Computed values

HSE06 predicts that a nearest-neighbor Ge(Al)–Zn(Al) pair in wurtzite aluminium nitride (P6_3mc) (charge -1, spin 1/2, about C1 symmetry, nucleus: N with 3 Al at 1.87 to 1.89 Å and 1 Ge at 2.00 Å, 2.0 Å from the atom with the most spin) (remark: this charge is never the stable one) has a ¹⁴N isotropic hyperfine coupling constant of 71.9 MHz, a dipolar hyperfine coupling T of ¹⁴N (A∥ = A_iso + 2T) of 5.34 MHz, a ¹⁴N quadrupole coupling constant e²qQ/h of 1.42 MHz, a ηQ of 0.32, a ∫(ρ↑ − ρ↓) dV over the atom's Voronoi cell of 0.128 electrons and a spin-up minus spin-down s occupation in the atom's PAW sphere of 0.023 electrons.